Calculated properties

Task: estimate the MACE-MPA-0 (machine-learned potential) result for Cd2Zn3Hg3S6Se2 (space group P1).
Answer: transverse elastic wave velocity in the polycrystal 1.774 km s⁻¹ and elastic Debye temperature θ_D 203.0 K

Task: estimate the LDA result for a Cd dopant on an In site (Cd_In) (site 1 of 5) in In5AlN4As2 (space group P3m1, No. 156) (1 out of 15) (remark: doubtful: it includes the strain energy of another functional's geometry).
Answer: substitutional energy -0.06 eV

Task: estimate the PBEsol result for Zr8C5N (space group Immm, No. 71).
Answer: electronic density of states near the Fermi level (within about 0.4 eV) 0.373 states/eV per atom and mixing enthalpy with respect to Cmmm Zr4N3 and Cmmm Zr4C3 -11.66 meV atom⁻¹

Task: estimate the r2SCAN result for a Ba dopant on a Sr site (Ba_Sr) in Sr2TiRuO6 (space group Fm-3m, No. 225) (1 out of 8).
Answer: substitutional energy 0.22 eV

Task: estimate the HSE06 result for the (010) surface of Na2CrF4 (space group P2_1/c, No. 14) (18.7 Å thick film).
Answer: computed energy gap 3.25 eV

Task: estimate the CAM-B3LYP result for a Se dopant on a C site (Se_C) in rhombohedral β-CuCNS (12.5% Se doping).
Answer: computed energy of the lowest unoccupied state relative to the highest occupied state 3.945 eV

Q: What does r2SCAN give for the neutral Pd vacancy (V_Pd) (site 2 of 2) in CrPtPd6 (space group P4/mmm, No. 123) (calculated in a cell of 32 atoms)?
A: The average outward relaxation of the first-neighbor shell around the defect is -0.054 Å and the max. displacement of host atoms is 0.077 Å.

Task: estimate the HSE06 result for the (010) surface of GaAl2Sb3 (space group Cc, No. 9) (13.0 Å thick film).
Answer: electron affinity (EA) 3.95 eV

Q: What does MACE-MPA-0 (machine-learned potential) give for RuIr2NiAl4 (space group P4mm)?
A: The enthalpy of formation is -0.83 eV/atom.

Q: What does HISS give for the neutral Si vacancy (V_Si) in CaRuFeSi2 (space group I-4m2, No. 119) (calculated in a cell of 25 atoms) (remark: doubtful: the cells may be in different spin or electronic states, so their differences needn't come from the stated change)?
A: The electronic density of states near the Fermi level (within about 0.4 eV) is 0.342 states/eV per atom.

Task: estimate the rev-vdW-DF2 result for a Si dopant on a Sb site (Si_Sb) in Zr5RuSb3 (space group P6_3/mcm, No. 193) (1 out of 12) (remark: doubtful: it includes the strain energy of another functional's geometry).
Answer: substitutional energy -0.33 eV

Task: estimate the r2SCAN+SOC result for Ag5Sn2 (space group P-1, No. 2).
Answer: electronic density of states near the Fermi level (within about 0.4 eV) 0.296 states/eV per atom

Task: estimate the HSE06 result for a neutral Sn vacancy (site 4 of 4) in Sn4GeSi9 (space group Cm) (42-atom cell, from the pure elements) (remark: doubtful: it includes the strain energy of another functional's geometry).
Answer: E_f 2.12 eV

Q: What does HSE06 give for Sb substituting for Se (site 2 of 3) in Cd5Zn2Se3Te4 (space group R3m) (1 in 9) (remark: doubtful)?
A: The total spin magnetic moment of the cell is 0.000 μB and the largest atomic spin magnetic moment is 0.044 μB.

Q: What does r2SCAN give for a neutral Zn-on-Cr antisite (Zn_Cr) in Zn2Cr3AlSe8 (space group R-3m, No. 166) (calculated in a cell of 28 atoms)?
A: The average outward relaxation of the first-neighbor shell around the defect is 0.050 Å and the max. displacement of host atoms is 0.062 Å.

Task: estimate the PBEsol result for a Cd dopant on an Ag site (Cd_Ag) in BaPdAg (space group P-6m2, No. 187) (1 out of 12).
Answer: electronic density of states near the Fermi level (within about 0.4 eV) 0.378 states/eV per atom